Computed values

| compound | case | method | remark | result |
|---|---|---|---|---|
| polar orthorhombic ZrO2 whose cation sites are 3.12% Al and 3.12% Gd, with 1.56% of the O sites vacant to compensate | stress-free, single Zr30AlGdO63 special quasirandom structure, collective polarization reversal through the Pbcm intermediate with oxygen crossing the cation planes | r²SCAN+rVV10 | 4f levels left out | volume per cation site at the transition state 33.26 Å³; computed E_gap (at the transition state) 3.92 eV |
| gaseous Ir(C4H6)⁺ | singlet, cation of: (butadiene)iridium | ωB97X-D3(BJ) | - | zero-point vibrational energy 2.445 eV |